Within r2SCAN+U, Tl₂CuNiF₆ in P4/mmm, no. 123 is found to have an enthalpy of formation of -2.04 eV per atom. Within r2SCAN, IrSnAs in P2₁/c, no. 14 is found to have a 5d-projected local density of states at the Fermi level per eV per iridium atom of 0.33, a 5s-projected local density of states at the Fermi level per eV per tin atom of 0.027, a 5p-projected local density of states at the Fermi level per eV per tin atom of 0.34, a 4s-projected local density of states at the Fermi level per eV per arsenic atom of 0.024 and a 4p-projected local density of states at the Fermi level per eV per arsenic atom of 0.36.